Computed values

DFT (LDA) run on TiAgGa (space group Amm2) finished: calculated electronic band gap = 0.00 eV
DD-RSH-CAM+SOC run on tetragonal CdTl2SiSe4 (space group I-42m) finished: calculated electronic band gap = 1.32 eV
hybrid DFT (HSE06) run on K2RbScI6 (space group R3), on the lattice of K2RbYI6 finished: calculated electronic band gap = 3.92 eV
DD-RSH-CAM run on tetragonal B3As2Sb (space group I-4m2), +1% biaxial strain in the (001) plane finished: calculated electronic band gap = 1.37 eV